Calculated properties

crystal	space group	system	theory	remark	result
trigonal TaWS<sub>3</sub>Se	P3m1	-	PBE+D3(BJ)	doubtful	density of electronic states g(E) within roughly 0.4 eV on either side of the Fermi level 0.353 states/eV per atom
trigonal MoSTe	P-3m1	2D sheet, 2 ML	r2SCAN meta-GGA	-	ionization energy 6.1 eV